First-principles data

formula, space group, system, theory, remark, ΔQ (0/-1) [amu^½ Å], "max. atomic displacement, 0/-1 [angstrom]"
monoclinic HfO2, P21/c, "interstitial C, net spin 0 μB at charge 0 and 1 μB at charge -1, in a metastable form at charge -1", HSE06, one charge is never the lowest (negative U), 4.30, 0.44